Calculated properties

| compound | symmetry | system | method | frequency of the lowest Γ-point optical mode (negative values denote imaginary frequencies) [cm⁻¹] |
|---|---|---|---|---|
| cubic HgSO₄ | F4̄3m | - | DFT (PBE) | -149.6 |
| zinc-blende Si₀.₅Ge₀.₅ | - | +1.2% (110) biaxial strain | PET-MAD-S 1.6 (machine-learned potential) | 399.9 |
| thortveitite-type Mg2As2O7 | C2/m | +3% biaxial strain in the (010) plane | DFT (r2SCAN) | -68.15 |
| tetragonal Au₅HBr₄ | I4/mmm | - | r2SCAN+D3(BJ) | -489.4 |